Simulation summary

Formula & Symmetry & System & Method & Result \\
\hline
Ti$_3$Pd$_4$In$_2$ (10-10) surface & P-3m1, trigonal & 3.8 Å film & hybrid DFT (HSE06) & theoretical bandgap energy 0.00 eV \\
NbRhCo$_2$ & P4/mmm, tetragonal & neutral point defect Nb$_{Rh}$, 32-atom cell & DFT (r2SCAN) & average outward movement of the atoms coordinating the defect site 0.033 Å; greatest distance moved by any host atom 0.068 Å \\
CuMn$_5$S$_8$ & F-43m, cubic & - & PBEsol+DMFT & highest long-lived on-site d-electron moment in the paramagnetic (PM) phase 3.755 μ_B; largest equal-time local magnetic moment of any d shell 3.900 μ_B \\
La$_2$Pd$_6$Al & P-3m1, trigonal & - & PET-OMat-S (machine-learned potential) & Voigt–Reuss–Hill shear modulus 34.96 GPa; E$_{VRH}$ 94.17 GPa; elastic stiffness constant C$_{11}$ 168.8 GPa; elastic stiffness constant C$_{12}$ 68.80 GPa; elastic stiffness constant C$_{13}$ 78.32 GPa; elastic stiffness constant C$_{33}$ 135.4 GPa \\